Calculated properties

With DFT-r2SCAN, we obtain for PdPt3S8 in C2/m an atomic volume of 18.0 Å³/atom.
Calculations on a (10-11)-oriented film of Au3SnBi3 (slab thickness of about 14 Å, indexed in the ordered cell, Bi atoms nearest the surface replaced with As) with DFT-HSE06 yield a workfunction of 4.58 eV.
With r2SCAN+rVV10, we obtain for a neutral vacancy on the O sublattice (VO) (site 2 of 3) in nickel diselenite in C2/c (32-atom simulation cell) a net spin magnetisation per cell of 0.000 Bohr magnetons and a largest on-site spin moment of 1.696 Bohr magnetons.
With DFT-HSE06, we obtain for FeCuO(110) in P4/nmm (film 8.0 angstroms in thickness) (remark: not the ground state) a workfunction of 4.02 eV.